Calculated properties

ωB97X-D3(BJ) predicts that gaseous nPr⁻ (singlet, anion of: propyl radical) (remark: the ion is at best metastable) has a shortest C-C bond length of 1.518 Å, a longest C-C bond length of 1.550 Å, a shortest C-H bond length of 1.096 Å and a longest C-H bond length of 1.106 Å.

ωB97X-D3(BJ) predicts that gaseous c-C5HF7⁺ (doublet, cation of: 1,3,3,4,4,5,5-heptafluorocyclopentene) has a shortest C-C bond length of 1.417 Å, a longest C-C bond length of 1.570 Å, a C-H bond length of 1.098 Å, a shortest C-F bond length of 1.263 Å and a longest C-F bond length of 1.341 Å.

ωB97X-D3(BJ) gives gaseous cod (name: 1,5-cyclooctadiene) a shortest C-C bond length of 1.339 Å, a longest C-C bond length of 1.537 Å, a shortest C-H bond length of 1.097 Å and a longest C-H bond length of 1.106 Å.